Computed values

Formula	System	Method	Remark	Principal ¹⁷O hyperfine value (smallest in size) [MHz]	Principal ¹⁷O hyperfine value (middle in size) [MHz]	Principal ¹⁷O hyperfine value (largest in size) [MHz]	Core-polarization part of the isotropic ¹⁷O hyperfine coupling [MHz]
magnesium oxide	Li dopant on a Mg site adjacent to H in an interstitial position (Li$_{\mathrm{Mg}}$–H$_{\mathrm{i}}$), charge -1, spin 1/2, about C3v symmetry, nucleus: O with 6 Mg at 2.07 to 2.14 Å and 1 H at 2.28 Å, 2.28 Å from the atom with the most spin	hybrid DFT (HSE06)	this charge is never the stable one	-21.8	-21.8	-40.1	4.41
α-aluminum oxide	Cl dopant on an O site adjacent to a Si dopant on an Al site (Cl$_{\mathrm{O}}$–Si$_{\mathrm{Al}}$), charge -1, spin 1/2, about C1 symmetry, nucleus: O with 3 Al at 1.83 to 1.94 Å and 1 Si at 1.84 Å, 1.84 Å from the atom with the most spin	hybrid DFT (HSE06)	-	-44.5	-45.2	-73.1	6.38